Simulation summary

orthorhombic TiCu2 (space group Cmcm) by vdW-DF-cx -> formation energy -0.11 eV/atom